palmierite-type Ba$_3$Nb$_2$O$_8$ in R$\bar{3}$m, biaxially strained by -3% in the (10$\bar{1}$0) plane, cell otherwise fixed by r²SCAN+rVV10 -> strain-induced change in total energy 22.67 meV atom⁻¹, mean in-plane stress σ$_∥$ (positive = tensile) -7.645 GPa
Ni$_2$AuAl in P4/mmm by HSE -> atomic volume 12.7 Å³ per atom
ordered ZnSe$_{0.6}$S$_{0.2}$Te$_{0.2}$ in Cm, biaxially strained by +2% in the (001) plane, cell otherwise fixed by r²SCAN -> low-frequency dielectric constant 10.3
MnGaSn in I4mm by LDA (remark: not the ground state) -> maximum local spin moment 0.000 μ_B
Pb$_3$Zn$_2$S$_5$ in R$\bar{3}$m by rev-vdW-DF2 (remark: doubtful: the gap is so narrow that the bands may be inverted) -> harmonic average of the effective mass of holes over crystal directions 0.245 m0
LaNiCuGa in R3m, uniaxial strain ε = +3% along [1$\bar{1}$00] by MACE-MPA-0 (machine-learned potential) -> strain-induced change in total energy 4.506 meV atom⁻¹, σ$_{uniaxial}$ (tensile > 0) 2.444 GPa
LaYIn$_2$O$_6$ in Pmn2$_1$ by GGA-PBEsol -> effective mass of electrons 0.41 m0
Zr$_2$TiS$_3$H$_3$Br$_3$ in Cm by rVV10 -> atomic volume 17.7 Å³ per atom
Ag$_2$La$_3$In in P4/mmm by GGA-PBEsol -> frequency of the lowest Γ-point optical mode (negative values denote imaginary frequencies) 48.14 cm^-1
SrZn5 in P6/mmm by HSE -> formation energy -0.19 eV per atom
Na$_2$Li$_2$SnO$_4$ in C2/m, uniaxial strain ε = +3% along [100] by r²SCAN -> frequency of the lowest Γ-point optical mode (negative values denote imaginary frequencies) 146.7 cm^-1, relative permittivity ε$_r$ (electronic contribution, averaged over directions) 2.938, static refractive index n(0) averaged over directions 1.714
MoP in P-6m2, +1.5% biaxial strain in the (11-20) plane by HSE -> N(E) within ~0.2 eV of E$_F$ 0.291 states/eV per atom, average Fermi velocity 7.817 10⁵ m/s, strain-induced change in total energy 10.53 meV atom⁻¹, mean in-plane stress σ$_∥$ (positive = tensile) 7.842 GPa
Rh$_2$In$_2$Sn in P$\bar{3}$m1, +1.5% (0001) biaxial strain by SevenNet-l3i5 (machine-learned potential) -> atomic volume 20.4 Å³ per atom
Sr$_2$Au$_3$Ga in Pmm2 by r²SCAN -> a-axis length 4.038 Å, unit-cell parameter b 4.643 Å, unit cell dimension c 8.066 Å, crystal density 9.178 g cm⁻³, mean nearest-neighbour distance 2.846 Å, average bond length from Ga to its 3 closest atoms 2.574 Å
ScZr$_2$N in Cmmm by HSE -> formation energy -0.96 eV per atom
B2 CoHf by WC (remark: not the ground state) -> N(E) within ~0.2 eV of E$_F$ 0.876 states/eV per atom, average Fermi velocity 3.707 10⁵ m/s, spin polarization near the Fermi level -1.04 %, maximum local spin moment 0.989 μ_B